DFT results

compound; functional; distance to the nearest Pd atom (at the step's foot) [Å]; Bader charge (at the step's foot) [e]; magnitude of its Hirshfeld spin moment (at the step's foot) [μB]
a single Sn adatom at an A step (with a square microfacet) of Pd(111); DFT (PBEsol); 2.63; 0.69; 0.00